{"formula": "bare m-HfO2(001) surface", "case": "ordered monolayer of the phosphonic acid C18H39O3P (R-PO(OH)2 → RPO3H* + H*, R = octadecyl, H* on a surface anion)", "xc": "BEEF-vdW on rev-vdW-DF2 geometries", "remark": "not checked against measurements; a small difference, which magnifies errors; at one density or more, protons moved, so the layer isn't quite the equation's product; at one density or more, includes a rearrangement of the surface", "ΔE_rxn per additional molecule for a coverage change from 2.53 to 3.79 nm⁻² (exothermic if negative) [eV]": -3.5}
{"formula": "methyl-functionalized amorphous SiO2 (model of SiOCH) with 2.8 Si-CH3/nm² and 1.4 OH/nm²", "case": "inhibitor layer of (dimethylamino)dimethyl(3,3,3-trifluoropropyl)silane (bound by SiMe2(C2H4CF3)(NMe2) + H* → SiC5H10F3* + C2H7N), A = 1.45 nm² per cell", "xc": "ωB97M-V//r2SCAN+rVV10", "remark": "r2SCAN+rVV10 missed its lab check on layers' densities and losses; another form might fill its gaps; one patch of a glass that a learned potential made; the slab may have a lower form", "reaction energy per added molecule from 0 to 0.7 per nm² [eV]": -1.26, "reaction energy per added molecule from 0.7 to 1.4 per nm² [eV]": 0.15}
{"formula": "bare Ru(0001) slab", "case": "inhibitor layer of pinacolborane (bound by HBpin → BC6H12O2* + ½ H2), A = 1.57 nm² per cell", "xc": "rev-vdW-DF2//r2SCAN+rVV10", "remark": "r2SCAN+rVV10 missed its lab check on layers' densities and losses", "reaction energy per added molecule from 0 to 0.6 per nm² [eV]": -1.42, "reaction energy per added molecule from 0.6 to 1.3 per nm² [eV]": -1.29, "reaction energy per added molecule from 1.3 to 1.9 per nm² [eV]": -1.22, "reaction energy per added molecule from 1.9 to 2.5 per nm² [eV]": -0.51, "reaction energy per added molecule from 2.5 to 3.2 per nm² [eV]": 2.61}
{"formula": "bare (0001) surface of α-Al2O3", "case": "ordered monolayer of the phosphonic acid C8H19O3P (R-PO(OH)2 → RPO3H* + H*, R = octyl, H* on a surface anion)", "xc": "optB88-vdW on rev-vdW-DF2 geometries", "remark": "not checked against measurements; a small difference, which magnifies errors; at one density or more, protons moved, so the layer isn't quite the equation's product; at one density or more, includes a rearrangement of the surface", "ΔE_rxn per additional molecule for a coverage change from 2.56 to 3.41 nm⁻² (exothermic if negative) [eV]": -2.5, "ΔE_rxn per additional molecule for a coverage change from 3.41 to 5.11 nm⁻² (exothermic if negative) [eV]": -4.2}
{"formula": "bare Cu(111) slab", "case": "inhibitor layer of (dimethylamino)trimethylsilane (bound by SiMe3(NMe2) → SiC5H14N* + ½ H2), A = 1.48 nm² per cell", "xc": "RPBE//r2SCAN+rVV10", "remark": "r2SCAN+rVV10 missed its lab check on layers' densities and losses; this layer may not form", "reaction energy per added molecule from 0 to 0.7 per nm² [eV]": 1.74, "reaction energy per added molecule from 0.7 to 1.3 per nm² [eV]": 2.00, "reaction energy per added molecule from 1.3 to 2 per nm² [eV]": 1.98}
{"formula": "amorphous Ta2O5 with 4.7 OH/nm²", "case": "inhibitor layer of butanethiol (bound by BuSH + OH* → C4H9S* + H2O), A = 1.27 nm² per cell", "xc": "ωB97M-V//r2SCAN+rVV10", "remark": "r2SCAN+rVV10 missed its lab check on layers' densities and losses; one patch of a glass that a learned potential made; the full layer is unfavourable at 200 °C and 100 Pa; the slab has a lower form", "reaction energy per added molecule from 2.4 to 3.1 per nm² [eV]": 0.07, "reaction energy per added molecule from 3.1 to 3.9 per nm² [eV]": 0.35}
{"formula": "Mo(110) surface covered by half a monolayer of oxygen on triply coordinated sites in a (2×1) pattern", "case": "inhibitor layer of (dimethylamino)trimethylsilane (bound by SiMe3(NMe2) → SiC3H9* + C2H6N*), A = 1.82 nm² per cell", "xc": "optB88-vdW//r2SCAN+rVV10", "remark": "r2SCAN+rVV10 missed its lab check on layers' densities and losses; sensitive to the site", "reaction energy per added molecule from 0 to 0.6 per nm² [eV]": -2.10, "reaction energy per added molecule from 0.6 to 1.1 per nm² [eV]": -2.09, "reaction energy per added molecule from 1.1 to 1.7 per nm² [eV]": -0.61}
{"formula": "unmodified silver (111)", "case": "ordered monolayer of the thiol C11H24S (R-SH → RS* + ½ H2, R = undecyl)", "xc": "rev-vdW-DF2", "remark": "not checked against measurements; without the metal adatoms that real thiolates bind; a small difference, which magnifies errors", "ΔE_rxn per additional molecule for a coverage change from 3.97 to 4.63 nm⁻² (exothermic if negative) [eV]": -1.6, "ΔE_rxn per additional molecule for a coverage change from 4.63 to 5.56 nm⁻² (exothermic if negative) [eV]": -1.4}
{"formula": "unmodified Cu2O (111) surface", "case": "ordered monolayer of the carboxylic acid C12H22O2 (R-COOH → RCOO* + H*, R = undec-10-enyl, H* on a surface anion)", "xc": "rev-vdW-DF2", "remark": "not checked against measurements; a non-stoichiometric surface may be more stable; a small difference, which magnifies errors; at one density or more, not every molecule is bonded to the surface; at one density or more, protons moved, so the layer isn't quite the equation's product; at one density or more, includes a rearrangement of the surface", "ΔE_rxn per additional molecule for a coverage change from 3.23 to 4.84 nm⁻² (exothermic if negative) [eV]": -1.6}
{"formula": "unmodified iridium (111)", "case": "ordered monolayer of the thiol C4H10S (R-SH → RS* + ½ H2, R = butyl)", "xc": "optB88-vdW on rev-vdW-DF2 geometries", "remark": "not checked against measurements; a thicker slab probably binds a little more strongly; a small difference, which magnifies errors", "ΔE_rxn per additional molecule for a coverage change from 3.93 to 4.49 nm⁻² (exothermic if negative) [eV]": -1.6, "ΔE_rxn per additional molecule for a coverage change from 4.49 to 5.24 nm⁻² (exothermic if negative) [eV]": -1.4}
{"formula": "(0001) surface of β-Si3N4 with OH and NH coverages of 6.0 and 6.0 nm⁻²", "case": "ordered monolayer of the silanetriol C12H12O3Si (O-H* + R-Si(OH)3 → O-Si(OH)2R* + H2O, R = biphenyl-4-yl)", "xc": "rev-vdW-DF2", "remark": "not checked against measurements; the silanes aren't cross-linked; a small difference, which magnifies errors", "ΔE_rxn per additional molecule for a coverage change from 2.00 to 4.00 nm⁻² (exothermic if negative) [eV]": -0.6}
{"formula": "bare W(110) slab", "case": "inhibitor layer of 1,2,4-triazole (bound by triazole → C2H3N3*), A = 1.48 nm² per cell", "xc": "optB88-vdW//r2SCAN+rVV10", "remark": "r2SCAN+rVV10 missed its lab check on layers' densities and losses; sensitive to the site", "reaction energy per added molecule from 0 to 0.7 per nm² [eV]": -4.90, "reaction energy per added molecule from 0.7 to 1.3 per nm² [eV]": -4.52, "reaction energy per added molecule from 1.3 to 2 per nm² [eV]": -4.31, "reaction energy per added molecule from 2 to 2.7 per nm² [eV]": -4.00, "reaction energy per added molecule from 2.7 to 3.4 per nm² [eV]": -2.81}
{"formula": "bare C54-TiSi2(001)", "case": "inhibitor layer of aniline (bound by aniline → C6H6N* + H*), 1.57 nm² cell", "xc": "rev-vdW-DF2//r2SCAN+rVV10", "remark": "r2SCAN+rVV10 missed its lab check on layers' densities and losses; the slab has a lower form", "reaction energy per added molecule from 0 to 0.6 per nm² [eV]": -1.62, "reaction energy per added molecule from 0.6 to 1.3 per nm² [eV]": -1.61, "reaction energy per added molecule from 1.3 to 1.9 per nm² [eV]": -1.54, "reaction energy per added molecule from 1.9 to 2.6 per nm² [eV]": -1.13, "reaction energy per added molecule from 2.6 to 3.2 per nm² [eV]": -1.23, "reaction energy per added molecule from 3.2 to 3.8 per nm² [eV]": -1.23}
{"formula": "bare m-WO3(001) surface", "case": "ordered monolayer of the thiol C8H18S (R-SH → RS* + H*, R = octyl, H* on a surface anion)", "xc": "rev-vdW-DF2", "remark": "not checked against measurements; a small difference, which magnifies errors; at one density or more, protons moved, so the layer isn't quite the equation's product", "ΔE_rxn per additional molecule for a coverage change from 1.84 to 3.69 nm⁻² (exothermic if negative) [eV]": -1.6}
{"formula": "hydroxylated monoclinic ZrO2(-111), with 4.5 bridging OH per nm²", "case": "inhibitor layer of trimethoxy(propyl)silane (bound by Si(nPr)(OMe)3 + H* → SiC5H13O2* + CH4O), 1.33 nm² cell", "xc": "HSE06-D3(BJ)//r2SCAN+rVV10", "remark": "r2SCAN+rVV10 missed its lab check on layers' densities and losses; sensitive to the site", "reaction energy per added molecule from 0 to 0.8 per nm² [eV]": -2.06, "reaction energy per added molecule from 0.8 to 1.5 per nm² [eV]": -2.14, "reaction energy per added molecule from 1.5 to 2.3 per nm² [eV]": -2.07, "reaction energy per added molecule from 2.3 to 3 per nm² [eV]": 0.45}
{"formula": "unmodified TiN (100) surface", "case": "ordered monolayer of the thiol C18H38S (R-SH → RS* + ½ H2, R = octadecyl)", "xc": "r2SCAN+rVV10 on rev-vdW-DF2 geometries", "remark": "not checked against measurements; a small difference, which magnifies errors", "ΔE_rxn per additional molecule for a coverage change from 3.20 to 3.74 nm⁻² (exothermic if negative) [eV]": -2.3, "ΔE_rxn per additional molecule for a coverage change from 3.74 to 4.48 nm⁻² (exothermic if negative) [eV]": -3.4}
{"formula": "unmodified tantalum (110)", "case": "ordered monolayer of the phosphonic acid C4H11O3P (R-PO(OH)2 → RPO3H* + ½ H2, R = butyl)", "xc": "optB88-vdW on rev-vdW-DF2 geometries", "remark": "not checked against measurements; a small difference, which magnifies errors", "ΔE_rxn per additional molecule for a coverage change from 3.72 to 4.35 nm⁻² (exothermic if negative) [eV]": -4.2}
{"formula": "Si(100)-2×1 fully covered by H–Si–Si–OH dimers with the same orientation along the row", "case": "inhibitor layer of butanethiol (bound by BuSH + OH* → C4H9S* + H2O), A = 1.18 nm² per cell", "xc": "optB88-vdW//r2SCAN+rVV10", "remark": "r2SCAN+rVV10 missed its lab check on layers' densities and losses; this layer may not form", "reaction energy per added molecule from 0 to 0.8 per nm² [eV]": -0.30, "reaction energy per added molecule from 0.8 to 1.7 per nm² [eV]": -0.36, "reaction energy per added molecule from 1.7 to 2.5 per nm² [eV]": -0.22, "reaction energy per added molecule from 2.5 to 3.4 per nm² [eV]": -0.27}